With PBEsol on HSE06 geometries, we obtain for a defect pair of Cl substituting for C and a Si-on-C antisite (Cl_C–Si_C) in 4H-SiC (4H polytype, charge +2, spin 1/2, on the hexagonal site of C and the quasi-cubic site of C, about Cs symmetry, nucleus: C with 4 Si at 1.84 to 1.88 Å, 1.84 Å from the atom with the most spin, mean of 2 alike) an isotropic HFCC for ¹³C of 21.2 MHz, an anisotropic ¹³C HFC A_aniso (A∥ = A_iso + 2A_aniso) of 1.62 MHz and a N↑ − N↓ in the atom's Voronoi cell of 0.025 electrons.

With PBEsol on HSE06 geometries, we obtain for a defect pair of a substitutional Be atom and a monovacancy (Be_C–V_C) in cubic diamond (C) (charge -1, spin 1/2, about Cs symmetry, nucleus: C with 3 C at 1.51 to 1.53 Å and 1 Be at 1.74 Å, 4.02 Å from the atom with the most spin) an isotropic HFCC for ¹³C of 43.8 MHz, an anisotropic ¹³C HFC A_aniso (A∥ = A_iso + 2A_aniso) of 10.1 MHz and a N↑ − N↓ in the atom's Voronoi cell of 0.085 electrons.